Computed values

When rhombohedral LiAlPb2O6 (lithium aluminum lead oxide) (R3) is calculated with DFT (r2SCAN), the E_form is -1.74 eV/atom.